DFT results

Within transition-state theory on rev-vdW-DF2//r²SCAN+rVV10, the reaction O-H* + HfCpCl3 → O-HfCl3* + CpH (HfCpCl3 = trichloro(cyclopentadienyl)hafnium) at a full inhibitor layer of bis(dimethylamino)dimethylsilane (bound by SiMe2(NMe2)2 + H* → SiC4H12N* + C2H7N; 1.7 per nm²), less one molecule per cell, on amorphous HfO2 with 6.7 OH per nm² (1.19 nm² cell, gas at 10 Pa) (remark: not checked against measurements; a higher saddle may lie on the way; an unconfirmed saddle; one patch of a glass that a learned potential made; other bonds change too; with estimated vibrations) is found to have a Arrhenius activation energy of the reaction from the adsorbed state (250 °C) of 0.46 eV, a log10 of the rate constant of the reaction from the adsorbed state in s⁻¹ (250 °C) of 8.6 and a log10 of the reaction probability per collision (250 °C) of -2.5.
Within transition-state theory on optB88-vdW//r²SCAN+rVV10, the reaction O-H* + SnCl4 → O-SnCl3* + HCl on methylated amorphous SiO2 with 2.8 × 10¹⁴ Si-CH3/cm² and 1.4 × 10¹⁴ OH/cm² (SiOCH model) (1.45 nm² cell, gas at 10 Pa) (remark: r2SCAN+rVV10 missed its lab check on sticking probabilities; one patch of a glass that a learned potential made; the slab may have a lower form) is found to have a Arrhenius activation energy of the reaction from the adsorbed state (250 °C) of 0.63 eV, a log10 of the rate constant of the reaction from the adsorbed state in s⁻¹ (250 °C) of 6.4, a log10 of the reverse rate constant in s⁻¹ (250 °C) of 9.1 and a log10 of the reaction probability per collision (250 °C) of -5.1.
Within transition-state theory on optB88-vdW//r²SCAN+rVV10, the reaction HfCp(OMe)3 → C8H13HfO3* + H* (by C-H scission; HfCp(OMe)3 = (cyclopentadienyl)trimethoxohafnium) at a full inhibitor layer of acetylacetone (enol) (bound by Hacac → C5H7O2* + ½ H2; 2.5 per nm²), less one molecule per cell, on bare Ru(0001) (1.57 nm² cell, gas at 10 Pa) (remark: not checked against measurements; an unconfirmed saddle; other bonds change too; with estimated vibrations) is found to have a Arrhenius activation energy of the reaction from the adsorbed state (250 °C) of 0.79 eV, a log10 of the rate constant of the reaction from the adsorbed state in s⁻¹ (250 °C) of 5.5, a log10 of the reverse rate constant in s⁻¹ (250 °C) of 10.2 and a log10 of the reaction probability per collision (250 °C) of -6.0.
Within transition-state theory on rev-vdW-DF2//r²SCAN+rVV10, the reaction O-H* + MoO2Br2 → O-MoO2Br* + HBr on amorphous TiO2 with 4.1×10¹⁴ OH/cm² (1.46 nm² cell, gas at 10 Pa) (remark: this method missed its lab check on sticking probabilities; a higher saddle may lie on the way; a lower path may exist; one patch of a glass that a learned potential made) is found to have a Arrhenius activation energy of the reaction from the adsorbed state (250 °C) of 0.31 eV, a log10 of the rate constant of the reaction from the adsorbed state in s⁻¹ (250 °C) of 10.3, a log10 of the reverse rate constant in s⁻¹ (250 °C) of 10.8 and a log10 of the reaction probability per collision (250 °C) of -0.2.
The reaction N-H* + Hf(NMe2)4 → N-Hf(NMe2)3* + HNMe2 (Hf(NMe2)4 = tetrakis(dimethylamido)hafnium) at a full inhibitor layer of acetylacetone (enol) (bound by Hacac + NH2* → C5H7O2* + NH3; 3.4 per nm²), less one molecule per cell, on amorphous Si3N4 with surface densities of 4.3 NH2 and 4.3 NH per nm² (1.16 nm² cell, gas at 10 Pa) was studied in transition-state theory on rev-vdW-DF2//r²SCAN+rVV10 (remark: not checked against measurements; its edge-sharing tetrahedra may be unusually reactive; one patch of a glass that a learned potential made; the slab has a lower form; with estimated vibrations), where its Arrhenius activation energy of the reaction from the adsorbed state (250 °C) equals 2.33 eV, its log10 of the rate constant of the reaction from the adsorbed state in s⁻¹ (250 °C) equals -9.3, its log10 of the reverse rate constant in s⁻¹ (250 °C) equals 10.0 and its log10 of the reaction probability per collision (250 °C) equals -24.8.
Within transition-state theory on HSE06-D3(BJ)//r²SCAN+rVV10, the reaction [C4H10O3P]* + Ru(tmm)(CO)3 → [C4H10O3P]Ru(tmm)(CO)2* + CO (Ru(tmm)(CO)3 = tricarbonyl(trimethylenemethane)ruthenium) at a full inhibitor layer of butylphosphonic acid (bound by BuPO3H2 + H* → PC4H10O3* + H2; 5.1 per nm²), less one molecule per cell, on 2×1-reconstructed Si(100) with both atoms of each dimer terminated by one H apiece (1.18 nm² cell, gas at 10 Pa) (remark: not checked against measurements; from a constrained structure, not a true saddle; with estimated vibrations) is found to have a Arrhenius activation energy of the reaction from the adsorbed state (250 °C) of 2.38 eV, a log10 of the rate constant of the reaction from the adsorbed state in s⁻¹ (250 °C) of -8.6, a log10 of the reverse rate constant in s⁻¹ (250 °C) of 10.6 and a log10 of the reaction probability per collision (250 °C) of -22.0.
The reaction HfCl4 → HfCl3* + Cl* at a full inhibitor layer of ethanol (bound by EtOH → C2H5O* + ½ H2; 5.4 per nm²) on bare Co(0001) surface (1.47 nm² cell, gas at 10 Pa) was studied in transition-state theory on r²SCAN+rVV10 (remark: not checked against measurements; from a constrained structure, not a true saddle; the inhibitors move aside, over an unknown barrier; the top may be a constrained point on the way into the layer; with estimated vibrations), where its Arrhenius activation energy of the reaction from the adsorbed state (250 °C) equals 0.38 eV, its log10 of the prefactor of the reaction from the adsorbed state in s⁻¹ (250 °C) equals 12.1, its log10 of the rate constant of the reaction from the adsorbed state in s⁻¹ (250 °C) equals 8.4, its log10 of the reverse rate constant in s⁻¹ (250 °C) equals 3.1 and its log10 of the forward rate per site in s⁻¹, ignoring the reverse reaction (250 °C) equals -1.4.
Within transition-state theory on rev-vdW-DF2//r²SCAN+rVV10, the reaction Hf(NMe2)4 → C8H23HfN4* + H* (by C-H scission; Hf(NMe2)4 = tetrakis(dimethylamido)hafnium) at a full inhibitor layer of trimethylamine (bound by NMe3 → C3H8N* + ½ H2; 3.4 per nm²), less one molecule per cell, on bare W(110) (1.48 nm² cell, gas at 10 Pa) (remark: not checked against measurements; with estimated vibrations) is found to have a Arrhenius activation energy of the reaction from the adsorbed state (250 °C) of 0.87 eV, a log10 of the rate constant of the reaction from the adsorbed state in s⁻¹ (250 °C) of 0.1, a log10 of the reverse rate constant in s⁻¹ (250 °C) of -0.1 and a log10 of the reaction probability per collision (250 °C) of -13.0.
The reaction O-H* + MoCp2H2 → O-MoH2(C5H5)* + CpH (MoCp2H2 = bis(cyclopentadienyl)dihydridomolybdenum) at a full inhibitor layer of bis(dimethylamino)dimethylsilane (bound by SiMe2(NMe2)2 + H* → SiC4H12N* + C2H7N; 1.8 per nm²) on amorphous Al2O3 with 7.2 OH per nm² (1.11 nm² cell, gas at 10 Pa) was studied in transition-state theory on HSE06-D3(BJ)//r²SCAN+rVV10 (remark: not checked against measurements; one patch of a glass that a learned potential made; the slab has a lower form; with estimated vibrations), where its Arrhenius activation energy of the reaction from the adsorbed state (250 °C) equals 2.56 eV, its log10 of the rate constant of the reaction from the adsorbed state in s⁻¹ (250 °C) equals -12.4, its log10 of the reverse rate constant in s⁻¹ (250 °C) equals 6.7 and its log10 of the reaction probability per collision (250 °C) equals -24.4.
Within transition-state theory on HSE06-D3(BJ)//r²SCAN+rVV10, the reaction O-H* + HfCl4 → O-HfCl3* + HCl on hydroxylated hexagonal La2O3(0001), with 10.0 OH per nm² (1.20 nm² cell, gas at 10 Pa) (remark: r2SCAN+rVV10 missed its lab check on sticking probabilities; a higher saddle may lie on the way; includes a rearrangement of the surface; other bonds change too; the saddle may be that of another motion; the slab has a lower form; the surface has many forms, and lower ones may exist; with estimated vibrations) is found to have a Arrhenius activation energy of the reaction from the adsorbed state (250 °C) of 1.43 eV and a log10 of the rate constant of the reaction from the adsorbed state in s⁻¹ (250 °C) of -0.9.
The reaction Ru(tmm)(CO)3 → Ru(tmm)(CO)2* + CO (Ru(tmm)(CO)3 = tricarbonyl(trimethylenemethane)ruthenium) at a full inhibitor layer of acetylacetone (enol) (bound by Hacac + OH* → C5H7O2* + H2O; 3.1 per nm²), less one molecule per cell, on amorphous Ta2O5 with 4.7 OH per nm² (1.27 nm² cell, gas at 10 Pa) was studied in transition-state theory on optB88-vdW//r²SCAN+rVV10 (remark: not checked against measurements; an unconfirmed saddle; one patch of a glass that a learned potential made; the slab has a lower form; with estimated vibrations), where its Arrhenius activation energy of the reaction from the adsorbed state (250 °C) equals 1.55 eV, its log10 of the rate constant of the reaction from the adsorbed state in s⁻¹ (250 °C) equals -0.8, its log10 of the reverse rate constant in s⁻¹ (250 °C) equals 11.2 and its log10 of the reaction probability per collision (250 °C) equals -9.1.
Within transition-state theory on optB88-vdW//r²SCAN+rVV10, the reaction Ru(tmm)(CO)3 → Ru(tmm)(CO)2* + CO* (Ru(tmm)(CO)3 = tricarbonyl(trimethylenemethane)ruthenium) at a full inhibitor layer of butylphosphonic acid (bound by BuPO3H2 → PC4H10O3* + ½ H2; 5.6 per nm²), less one molecule per cell, on TiN (100), bare (1.78 nm² cell, gas at 10 Pa) (remark: not checked against measurements; from a constrained structure, not a true saddle; with estimated vibrations) is found to have a Arrhenius activation energy of the reaction from the adsorbed state (250 °C) of 3.95 eV, a log10 of the rate constant of the reaction from the adsorbed state in s⁻¹ (250 °C) of -26.7 and a log10 of the reaction probability per collision (250 °C) of -38.7.
Within transition-state theory on optB88-vdW//r²SCAN+rVV10, the reaction O-H* + MoCl5 → O-MoCl4* + HCl at a full inhibitor layer of (dimethylamino)trimethylsilane (bound by SiMe3(NMe2) + H* → SiC3H9* + C2H7N; 2.7 per nm²), less one molecule per cell, on amorphous WO3 with 4.1 × 10¹⁴ OH/cm² (model of W native oxide) (1.46 nm² cell, gas at 10 Pa) (remark: not checked against measurements; from a constrained structure, not a true saddle; may be too low, as electrons probably enter the slab's coarsely sampled conduction band; one patch of a glass that a learned potential made; with estimated vibrations) is found to have a Arrhenius activation energy of the reaction from the adsorbed state (400 °C) of 1.51 eV, a log10 of the rate constant of the reaction from the adsorbed state in s⁻¹ (400 °C) of 1.9 and a log10 of the reaction probability per collision (400 °C) of -8.7.
The reaction CH3S* + H2 → MeSH + H* at a full inhibitor layer of methanethiol (bound by MeSH → CH3S* + ½ H2; 7.8 per nm²) on bare Mo(110) surface (1.54 nm² cell, gas at 10 Pa) was studied in transition-state theory on rev-vdW-DF2//r²SCAN+rVV10 (remark: r2SCAN+rVV10 missed its lab check on layers' densities and losses), where its Arrhenius activation energy of the reaction from the adsorbed state (250 °C) equals 0.98 eV, its log10 of the rate constant of the reaction from the adsorbed state in s⁻¹ (250 °C) equals -0.8, its log10 of the reverse rate constant in s⁻¹ (250 °C) equals 11.8 and its log10 of the reaction probability per collision (250 °C) equals -12.7.
The reaction Ru(EtCp)(NC4H4) → C11H12NRu* + H* (by C-H scission; Ru(EtCp)(NC4H4) = (ethylcyclopentadienyl)(pyrrolyl)ruthenium) on bare Cu(111) surface (0.88 nm² cell, gas at 10 Pa) was studied in transition-state theory on rev-vdW-DF2//r²SCAN+rVV10 (remark: this method missed its lab check on sticking probabilities; a lower, reacted state exists; crowded by its periodic images; with estimated vibrations), where its Arrhenius activation energy of the reaction from the adsorbed state (250 °C) equals 1.62 eV, its log10 of the rate constant of the reaction from the adsorbed state in s⁻¹ (250 °C) equals -1.9, its log10 of the reverse rate constant in s⁻¹ (250 °C) equals 0.9 and its log10 of the reaction probability per collision (250 °C) equals -8.3.
Within transition-state theory on rev-vdW-DF2//r²SCAN+rVV10, the reaction O-H* + Hf(NMe2)4 → O-Hf(NMe2)3* + HNMe2 (Hf(NMe2)4 = tetrakis(dimethylamido)hafnium) at a full inhibitor layer of aniline (bound by aniline + OH* → C6H6N* + H2O; 3.6 per nm²) on OH-terminated wz-CoO(0001), 5.7 bridge-bonded OH per nm², a model for cobalt's native oxide (1.40 nm² cell, gas at 10 Pa) (remark: not checked against measurements; this method nearly closes the oxide's gap; with estimated vibrations) is found to have a Arrhenius activation energy of the reaction from the adsorbed state (250 °C) of 1.11 eV, a log10 of the rate constant of the reaction from the adsorbed state in s⁻¹ (250 °C) of -2.9 and a log10 of the reaction probability per collision (250 °C) of -16.8.
The reaction N-H* + HfCl4 → N-HfCl3* + HCl on AlN(0001) with 3/4 ML NH2 and 1/4 ML NH3 on the top-layer Al atoms (1.00 nm² cell, gas at 10 Pa) was studied in transition-state theory on optB88-vdW//r²SCAN+rVV10 (remark: r2SCAN+rVV10 missed its lab check on sticking probabilities; the polar slab has an unscreened field), where its Arrhenius activation energy of the reaction from the adsorbed state (250 °C) equals 0.84 eV, its log10 of the rate constant of the reaction from the adsorbed state in s⁻¹ (250 °C) equals 5.2, its log10 of the reverse rate constant in s⁻¹ (250 °C) equals 5.6 and its log10 of the reaction probability per collision (250 °C) equals -0.3.